DFT results

HSE06 ΔSCF on r2SCAN+rVV10 geometries gives a C atom (bonded to 3 H and O; C-O 1.43 Å; one of 3 alike) of intact adsorbed Ti(OMe)4 on hydroxylated m-HfO2(-111) with terminal and bridging OH coverages of 2.3 and 2.3 nm⁻² (coverage 0.76 per nm²) (remark: not checked against measurements; a bond of the surface opens) a core-level C 1s binding-energy shift (relative to C bonded to 3 H and O in gaseous Ti(OMe)4) of -0.10 eV.
ωB97M-V/SMD//B3LYP-D4 predicts that the aqueous Si-Si bond oxidation reaction Si(SiH3)(OH)2-SiH3 + Br2 (cluster model of silicon) (3 further explicit waters, etchant at 1 mol/L, one-step oxidation) (remark: this method missed its lab check) has a gas-phase electronic contribution to ΔG‡ at 25 °C of -5.7 kJ/mol, a continuum solvation correction ΔΔG_solv to the free-energy barrier at 25 °C of 10.0 kJ/mol, a zero-point vibrational energy (ZPVE) contribution to the Gibbs energy of activation at 25 °C of 8.0 kJ/mol, a finite-temperature enthalpy correction to the Gibbs free energy barrier (without ZPVE) at 25 °C of -1.9 kJ/mol and an entropic contribution (−TΔS‡) to the Gibbs free energy of activation at 25 °C of 60.0 kJ/mol.
PBEsol (partly with r2SCAN force constants) + T-matrix and Boltzmann transport predicts that N on O's site in bixbyite In2O3 in Ia-3 (charge -1, no free-carrier scattering, 1e20 defects/cm³) (remark: the same calculation in r2SCAN missed its lab check on dopants that give free carriers; the defect's scattering is probably a little low) has a phonon thermal conductivity kph at 300 K for a Casimir length of 20 nm of 3.57 W/(m·K), a phonon thermal conductivity kph at 300 K for a Casimir length of 100 nm of 6.01 W/(m·K) and a phonon thermal conductivity kph at 300 K for a Casimir length of 1000 nm of 10.1 W/(m·K).
HSE06 gives N vacancy close to the GaN(1-100)/Si3N4 interface (4.4 Å into the GaN from interface 2, at a site bonded to 4 Ga) (remark: one site in one model) a total spin magnetic moment (q = +1) of 0.00 μB and a shortest Ga···Ga separation across the vacancy, charge state +1 of 3.15 angstrom.
rev-vdW-DF2 gives Ir(acac)3 adsorbed on Ir(100) (acac: acetylacetonate) a change in zero-point energy upon adsorption of -0.04 eV, a total net Bader charge summed over the adsorbate atoms of -0.35 e, a change in work function due to adsorption of one adsorbate per 1.86 nm² of -1.66 eV and a maximum harmonic vibrational wavenumber of the adsorbate of 3114 cm⁻¹.
rev-vdW-DF2//r2SCAN+rVV10 gives the reaction F(g) → F(surface) on initially bare Rh(111), after adsorbing 24.1 F per nm² (0.75 nm² cell) (remark: r2SCAN+rVV10 missed its lab check; a rebuilt layer, which a real surface needn't reach; r2SCAN+rVV10's magnetism here may be an artefact) a coverage-averaged reaction energy, 0 → this coverage of -3.27 eV.
r2SCAN+rVV10 predicts that a loss peak (mostly the O-H stretch of weakly hydrogen-bonded OH bonded to Al) in the infrared difference spectrum (after less before, reacting groups only, field normal to the surface, 20 cm-1 line width) of the step O-H* + SiMe3(NMe2) → O-SiMe3* + HNMe2 on AlN(10-10), with one OH on each top Al and one H on each top N (0.9 nm² cell) (remark: not checked against measurements; the product may have lower forms) has an IIR lost per cell (one line of equal height) of 42 km/mol.
RPBE ΔSCF on r2SCAN+rVV10 geometries predicts that a surface Co atom (bonded to 9 Co, and to Cl of the adsorbate; 0.1 Å above the adsorbate-free surface's top heavy atom; one of 2 alike) beside the adsorbed product of the step BCl3 → BCl2* + Cl* on bare Co(0001) surface (coverage 1.19 per nm²) (remark: its lab check passed, but had no case like this; its calibration, in a metal, may not carry over; the product may have lower forms; about the mean of a spin-split line) has a Co 2p3/2 core-level binding energy relative to EF (calibrated against one experimental peak) of 778.11 eV.
transition-state theory on PBEsol with r2SCAN+rVV10's prefactor gives a single Al adatom on Mo(110) under 1.5% of biaxial tension (remark: not checked against measurements) a rate constant k_hop(25 °C) per path, easiest direction of 56000 s⁻¹, a rate constant k_hop(100 °C) per path, easiest direction of 2.1e+06 s⁻¹, a rate constant k_hop(250 °C) per path, easiest direction of 1.4e+08 s⁻¹ and a rate constant k_hop(400 °C) per path, easiest direction of 1.4e+09 s⁻¹.
r2SCAN on HSE06 geometries predicts that a F atom occupying an O lattice site complexed with a F atom occupying an O lattice site in zircon-type ZrSiO4 (charge +1, spin 1/2, about C2 symmetry, nucleus: F with 1 Si at 1.66 Å and 2 Zr at 2.32 to 2.51 Å, part of the defect, 2.32 Å from the atom with the most spin, mean of 2 alike) (remark: this charge is never the stable one; in a test radical the isotropic part was over 25% off the all-electron value) has an a_iso(¹⁹F) of 48.9 MHz and an axial component b of the fluorine-19 hyperfine interaction (A∥ = a_iso + 2b) of 13.5 MHz.
PBEsol predicts that the band of the C-C stretch of CH3 bonded to C (mixed with the N-C stretch of CH2 bonded to C and N; the lower in wavenumber of 2 such; 2 modes per cell) at the reacting site after the step N-H* + Hf(NEtMe)4 → N-Hf(NEtMe)3* + HNEtMe on NH2/H-terminated Si(100)-(2×1) (one of each per dimer, all NH2 on the same side of the dimer row) (1.2 nm² cell) (remark: not checked against measurements; the product may have lower forms) has an infrared intensity per cell for polarization perpendicular to the surface of 0.1 km/mol.
r2SCAN+rVV10 gives α-quartz SiO2(10-10) with 7.6 vicinal silanols per nm², after adsorbing 0.8 HF per nm² (1.31 nm² cell) a mean Bader charge before modification of surface Si bonded to 1 F of the added atoms of 3.36 e, a mean net atomic charge (Bader) after modification, surface Si with 1 added F neighbours of 3.37 e, an initial mean bond distance to back-bonded O neighbors, intact bonds, for surface Si that takes up 1 added F of 1.612 angstrom and a mean bond distance from surface Si carrying 1 added F to its back-bonded O neighbors, intact bonds, after modification of 1.602 angstrom.
collision theory for hard spheres 5 Å across gives the gas-phase abstraction Ru(chd)(CO)3 + F → Ru(cyclo[CH2CHCHCHCHCH])(CO)3 + HF (chd: 1,3-cyclohexadiene) (remark: not checked against measurements; no saddle was found, and the real rate may be far lower) a log10 k∞ at 100 °C (upper limit, k∞ in cm³ molecule⁻¹ s⁻¹) of -9.3, a log10 k∞ at 200 °C (upper limit, k∞ in cm³ molecule⁻¹ s⁻¹) of -9.2, a log10 k∞ at 300 °C (upper limit, k∞ in cm³ molecule⁻¹ s⁻¹) of -9.2 and a log10 k∞ at 400 °C (upper limit, k∞ in cm³ molecule⁻¹ s⁻¹) of -9.2.
ωB97X-D3(BJ) gives gaseous La(NEtMe)2(OH)⁺ (doublet, cation of: bis(ethylmethylamido)(hydroxo)lanthanum) a ZPE correction of 6.302 eV.
PBEsol on r2SCAN geometries gives potassium in place of an tungsten atom in amorphous W50Si20N30 (mean over sites) (remark: not checked against measurements; a learned potential made the glass; the glass settled further at some sites) an energy of substitution with K and W chemical potentials taken from the bulk elements of 3.52 eV.
detailed balance with unit sticking on RPBE//rev-vdW-DF2 predicts that CH3NCH2 on the (101) face of Al/Cu-terminated θ-CuAl2 (remark: the same calculation in rev-vdW-DF2 missed its lab check on binding energies) has a log₁₀ of the desorption rate coefficient in s⁻¹ at 200 °C of 11.4, a log₁₀ of the desorption rate coefficient in s⁻¹ at 300 °C of 12.5 and a log₁₀ of the desorption rate coefficient in s⁻¹ at 400 °C of 13.3.
r²SCAN gives the recoil ejection of SiO2 from the surface of Si0.5Ge0.5(100)-(2 × 1) with singly H-capped dimer atoms and 1.6 × 10¹⁴ cm⁻² of added O (kick along the outward normal to the group SiO2 as a whole with ligands that it shared with its neighbours, which has 1 Si-Si, 1 Si-Ge and 2 O-Si bonds to the surface and whose Si lies 2.70 Å below the highest atom, 1.22 nm² cell at 0 K) (remark: not checked against measurements) an energy required to fully detach neutral SiO2 without re-optimisation of either fragment of 11.62 eV.
r2SCAN-D4//ωB97X-D3(BJ) predicts that the exchange reaction Nb(CH3)F4(g) + Al(CH3)3(g) → Nb(CH3)2F3(g) + Al(CH3)2F(g) (remark: not checked against measurements) has an enthalpy change of the reaction at 298 K of -27.7 kJ/mol.
RPBE//rev-vdW-DF2 predicts that SiHCl3* → SiHCl2* + Cl* on TaSi2(10-12), Si-terminated, 7.9 CH3O nm⁻² precoverage (1.53 nm² cell) (remark: the layer has a lower arrangement that the search missed; the surface itself rearranges; counts from the reactant's rearranged layer; the top may be too high, as its layer is in a higher form than the reactant's; the search may have missed a lower arrangement of the layer; may include a further rebuilding of the surface; the barrier may be too low, as DFT didn't follow the whole path; the top lies below the separated reactants or products) has an Ea,app (from the gas-phase reactant) of 1.44 eV.
r²SCAN predicts that Au at the coincidence interface of Mo(110) with N-terminated TiN(111) (substituting on the most open Mo site, one solute atom per 0.98 nm², matched at 14:13 surface cells, rotated by 0.8°, TiN strained by 0.2% and -2.7%) (remark: not checked against measurements; an idealized interface, with no sites tried inside the TiN) has an E_seg relative to a substitutional site in bulk Mo (negative if bound) of -0.56 eV.
ωB97M-V/SMD//B3LYP-D4 predicts that Ge-H oxidation of GeH(GeH3)(OH)-H (Ge cluster model) by H2O2(aq) (3 further explicit waters, etchant at 1 mol/L, an alternative to the lowest path found, one-step oxidation) (remark: this method missed its lab check; probably too high, as this functional overestimates saddles with a long O-O bond; ωB97M-V's barriers for Ge and SiGe are far above those from measured etch rates) has a Gibbs energy of activation at 25 °C taken as the largest increase from the reactants or any preceding minimum of 159.7 kJ/mol.
RPBE predicts that Ta_Cu at the Al-terminated θ-CuAl2(001)/O-terminated α-quartz SiO2(0001) coincidence interface (one solute atom per 1.08 nm², matched at 3:5 surface cells, rotated by 15°, SiO2 strained by 3.5% and -0.4%) (remark: the same calculation in r2SCAN missed its lab check; an idealized interface, with no sites tried inside the SiO2; the partner has distorted; may depend strongly on the coverage; the conductor would break within itself first; the fracture surfaces are metastable; the bare oxygen-rich face may have a lower form) has a Rice-Wang embrittlement energy per solute atom, signed negative for embrittlers and positive for cohesion enhancers, solute ending up on the CuAl2 fracture surface of 0.17 eV.
r²SCAN predicts that an O atom (bonded to 1 In, 2 Ga and 1 Zn; 3.67 Å from the defect) at interstitial H (charge -1; as H on metal; nearest metals Ga at 1.9 Å, Ga at 2.0 Å, In at 2.0 Å, Zn at 2.6 Å and In at 3.3 Å) in amorphous mixed oxide of indium, gallium and zinc in the atomic proportions 2:3:1 (remark: such values missed their lab check; a learned potential made the glass; usually not the lowest form at this charge) has a ¹⁷O QCC (C_Q) of 3.99 MHz and a ηQ of 0.60.
PW6B95-D3(BJ)//ωB97X-D3(BJ) gives the gas-phase protolysis MoI4 + CH3OH → Mo(CH3O)I3 + HI (remark: the same calculation in ωB97M-V missed its lab check on activation energies) an enthalpic barrier at 298 K from infinitely separated reactants along the triplet reaction path of 31.8 kJ/mol.
r²SCAN gives the (10-10) surface plane of BN (boron nitride) in P63mc (wurtzite structure, 19.8 Å slab, relaxed in the 1×1 cell, cut between atomic planes 1.47 Å apart, with B and N outermost on both sides) (remark: may be a surface state) an energy to raise an electron from the highest filled state to the vacuum level of 6.59 eV.
r²SCAN gives an O atom (bonded to 3 In and 1 Zn; 2.93 Å from the defect) at an O vacancy with one H 2.3 Å away (charge -1; as H on metal; the missing O was bonded to 1 In and 3 Zn; the metals nearest to the vacant site are In at 1.5 Å, Zn at 1.7 Å, Zn at 1.9 Å, Zn at 2.4 Å and Zn at 3.4 Å) in amorphous indium zinc oxide with an atomic In:Zn ratio of 1:1 (remark: such values missed their lab check; a learned potential made the glass; it may ionize in a larger cell; metals trap two of the electrons, and in HSE06 such forms are almost never as stable as charge +1) a ¹⁷O QCC (C_Q) of 2.96 MHz and a ηQ of 0.42.
r²SCAN gives P on Si's site near the interface of nitrided SiO2 on the polar faces of 4H-SiC (0.7 Å into the 4H-SiC from interface 1, the Si face, (0001), of 4H-SiC against nitrided SiO2) (remark: one site in one model; shallow levels aren't counted) a stable charge state across the 4H-SiC band gap of 1 e.
RPBE gives interstitial F next to a vacancy of Cu in CuAl in C2/m (vacancy on the 4i Cu site whose nearest neighbor is Al at 2.38 Å, cell with β = 125°) (remark: not checked against measurements; a lower pair with a displaced host atom isn't counted) a defect formation energy relative to the lowest-energy F site at the Cu-rich limit where a native defect becomes spontaneous of 0.00 eV, a defect formation energy relative to the lowest-energy F site at the Al-rich limit where a native defect becomes spontaneous of 0.00 eV and a formation energy relative to the most stable F site, at the midpoint of the chemical potential range of 0.00 eV.
r2SCAN on HSE06 geometries predicts that Ta on a lattice site in alpha-germanium (at the measured lattice, charge -1, spin 1, about Td symmetry, nucleus: Ge with 4 Ge at 2.44 to 2.45 Å, 4.03 Å from the atom with the most spin, mean of 12 alike) has a net unpaired spin inside the atomic Voronoi polyhedron of 0.018 electrons.
r²SCAN gives a Zn atom (neighbours O at 1.87, 1.91 and 2.03 Å; nearest metal Zn at 3.13 Å; 2.4 Å from the defect) at interstitial H (charge +1; as a hydroxyl; nearest metals Zn at 2.4 Å, In at 2.6 Å, Zn at 2.8 Å, Ga at 3.2 Å and Ga at 3.4 Å) in amorphous mixed oxide of indium, gallium and zinc in the atomic proportions 3:2:1 (remark: not checked against measurements; a learned potential made the glass; without the cell's charged background, about 0.2 eV higher per unit of positive charge; with the core hole its sign may differ) an initial-state Zn 1s core-level shift (CLS) from the mean Zn binding energy in the defect-free film of 0.72 eV and an initial-state Zn 1s core-level binding energy shift relative to the same atom in the defect-free structure of 0.51 eV.
r2SCAN-D4/SMD//B3LYP-D4 gives the aqueous cleavage of the Ge-Si bond of GeH2-Si on an edge of a ten-atom cage cut from silicon and capped with H, as on a (100) face, with Si elsewhere (a cluster model of SiGe) by HF2⁻ (3 further explicit waters, etchant at 1 mol/L, direct path with no adduct) (remark: this method missed its lab check) a free energy of the pre-reaction complex with respect to the isolated reactants at 25 °C of 26.7 kJ/mol, an activation free energy with respect to the isolated reactants at 25 °C (Ge–Si scission with Ge–F formation and H transfer) of 151.3 kJ/mol and a relative Gibbs energy of the post-reaction complex (25 °C, separated reactants as zero) of 42.6 kJ/mol.
r²SCAN gives a Hf atom occupying a Ge lattice site complexed with an O-site vacancy in α-quartz germanium oxide in P3121 (in its lowest form at each charge) (remark: the pair may not be bound; its two charges lie on unlike sites or axes; not checked against measurements) a charge-state transition level (2+/0) referenced to the VBM of 2.41 eV, a dε(+2/0)/dP, referenced to the VBM of -6 meV/GPa and a rate of change with pressure of EC − ET for the (+2/0) level of 48 meV/GPa.